[r2SCAN] La₂ZnGa₃Al₄ intermetallic [P4̄m2], Hg on the Ga site (5-fold site), 1 in 12: density of states within about 0.4 eV of the Fermi level = 0.361 states/eV per atom
[r²SCAN+D3(BJ)] tungsten molybdenum sulfide WMo₂S₆ [Cm], isolated sheet, 4 layers: hole mass (harmonic mean over directions) = 0.834 m_e
[PBEsol] BaPtZnIn [R3m], (11-20) surface, 6.7 Å film: density of states within about 0.2 eV of the Fermi level = 0.456 states/eV per atom
[r2SCAN] monoclinic CaGe₂O₅, Na on the Ca site, 1 in 4: net spin moment of the cell = 1 μB, largest spin moment on one atom = 0.713 μB